compound; space group; system; method; remark; result
ferroelectric orthorhombic ZrO2; -; magnesium interstitial (Mg_{i}); HSE; "the carriers may be the host's own; a lower state may be missing; the host's gap may be too narrow; this method missed its lab check"; "transition level ε(2+/0) measured from the VBM 4.72 eV; transition level ε(2+/0) measured down from the CBM 0.81 eV"
Pd_Se in free-standing monolayer penta-PdSe2; -; -; dielectric-dependent range-separated hybrid r²SCAN; such values missed their lab check; "transition level ε(0/-) measured from the VBM 2.28 eV; transition level ε(0/-) measured down from the CBM 0.52 eV; absolute (0/-1) transition level (vacuum level = 0) -4.02 eV"
c-BN; -; nickel-on-boron substitution (NiB); DD-RSH-CAM; "less sure for a partly filled d or f shell; a charge may not be stable; this method missed its lab check"; "transition level ε(-/2-) measured from the VBM 6.39 eV; transition level ε(-/2-) measured down from the CBM 0.15 eV"
B-Ta2O5; -; bromine-on-oxygen substitution (BrO), Wyckoff position 4e, coordinated by 2 Ta at 1.91 Å on average; r²SCAN with HSE06 band edges; "the host's gap is unsure; this method missed its lab check"; "transition level ε(3+/+) measured from the VBM 0.92 eV; transition level ε(3+/+) measured down from the CBM 3.82 eV"
N on Se's site in free-standing monolayer WSe2 (2H) under 2% biaxial tension; -; -; r²SCAN+rVV10; such values missed their lab check; "transition level ε(+/0) measured from the VBM -0.10 eV; transition level ε(+/0) measured down from the CBM 1.55 eV; absolute (+1/0) transition level (vacuum level = 0) -5.54 eV; transition level ε(0/-) measured from the VBM 0.79 eV; transition level ε(0/-) measured down from the CBM 0.66 eV; absolute (0/-1) transition level (vacuum level = 0) -4.64 eV"
4H-SiC; -; silver interstitial (Ag_{i}), spin-polarized, total moment 1 μB at charge state 0 and 0 μB at charge state -1, not the lowest-energy structure but a metastable one at charge state 0; DD-r²SCAN; one charge is never the lowest (negative U); "transition level ε(0/-) measured from the VBM 2.28 eV; transition level ε(0/-) measured down from the CBM 1.23 eV"
monoclinic InAl7N8; Cm, #8; potassium-on-indium substitution (KIn), alloy with an ordered atomic arrangement; HSE; the host's gap may be too narrow; "transition level ε(-/2-) measured from the VBM 2.34 eV; transition level ε(-/2-) measured down from the CBM 2.21 eV"
cubic SrTiO3; Pm-3m; interstitial N; r²SCAN with HSE06 band edges; "a lower state may be missing; the host's gap is unsure"; "transition level ε(3+/2+) measured from the VBM 1.21 eV; transition level ε(3+/2+) measured down from the CBM 2.12 eV; transition level ε(0/-) measured from the VBM 2.15 eV; transition level ε(0/-) measured down from the CBM 1.18 eV"